Simulation summary

When holes in CdAlSbS [#160] is calculated with r2SCAN + spin-orbit coupling (remark: The undoped crystal's own electrons and holes change the coefficient by 10 μV/K or more up to 10¹⁸ per cm³ at 600 K and up to 10¹⁹ at 900 K, and the second set's often at heavier doping and lower temperature too. Those values hang on the gap, and on giving electrons and holes the same relaxation time. r2SCAN usually makes a gap too narrow. HSE06 gives these bands a gap of 0.83 eV), the thermopower at 900 K for a doping level of 1e+18 cm⁻³ is 80 μV K⁻¹, the thermopower at 900 K for a doping level of 1e+19 cm⁻³ is 339 μV K⁻¹, the thermopower at 900 K for a doping level of 1e+20 cm⁻³ is 182 μV K⁻¹ and the thermopower at 900 K for a doping level of 1e+21 cm⁻³ is 80 μV K⁻¹.
When holes in BaAu2F12 [P-4m2] is calculated with r2SCAN + spin-orbit coupling (remark: The holes are so heavy that they may hop rather than move in bands, which the calculation assumes), the thermopower at 900 K for a doping level of 1e+18 cm⁻³ is 812 μV K⁻¹, the thermopower at 900 K for a doping level of 1e+19 cm⁻³ is 614 μV K⁻¹, the thermopower at 900 K for a doping level of 1e+20 cm⁻³ is 416 μV K⁻¹ and the thermopower at 900 K for a doping level of 1e+21 cm⁻³ is 216 μV K⁻¹.